rhombohedral YFe2Ni (#166) / r²SCAN / field gradient Vzz (Fe) -5.70 ×10²¹ V/m² / field gradient's asymmetry (Fe) 0.38
Ba2Sr6Cu3Co5O24 (P2) / r2SCAN+U / field gradient Vzz (Ba) 3.30 ×10²¹ V/m² / field gradient's asymmetry (Ba) 0.52 / quadrupole coupling size (Ba) 18.8 MHz / highest NQR line (Ba) 9.82 MHz
C3H11IN2 (P21/c) / r2SCAN+rVV10 / field gradient Vzz (I) 4.72 ×10²¹ V/m² / field gradient's asymmetry (I) 0.90 / quadrupole coupling size (I) 78.6 MHz / highest NQR line (I) 21.1 MHz
W2Co3Si (P63/mmc) / r²SCAN / field gradient Vzz (Si) -2.91 ×10²¹ V/m² / field gradient's asymmetry (Si) 0.00
monoclinic Na6AtBr5 (#12) / r2SCAN+rVV10 / field gradient Vzz (At) -1.00 ×10²¹ V/m² / field gradient's asymmetry (At) 0.43
rhombohedral La3ScS6 (#148) / r2SCAN+rVV10 / field gradient Vzz (La) -7.15 ×10²¹ V/m² / field gradient's asymmetry (La) 0.58 / quadrupole coupling size (La) 35.6 MHz / highest NQR line (La) 7.36 MHz
YNiHf2N4 (Cmcm) / r²SCAN / field gradient Vzz (Y) 9.54 ×10²¹ V/m² / field gradient's asymmetry (Y) 0.15 / field gradient Vzz (Ni) -4.43 ×10²¹ V/m² / field gradient's asymmetry (Ni) 0.63 / quadrupole coupling size (Ni) 17.4 MHz / highest NQR line (Ni) 9.24 MHz
tetragonal Ta4NiP (#124) / r²SCAN / field gradient Vzz (Ta) 12.1 ×10²¹ V/m² / field gradient's asymmetry (Ta) 0.37 / quadrupole coupling size (Ta) 931 MHz / highest NQR line (Ta) 197 MHz / field gradient Vzz (Ni) 4.19 ×10²¹ V/m² / field gradient's asymmetry (Ni) 0.00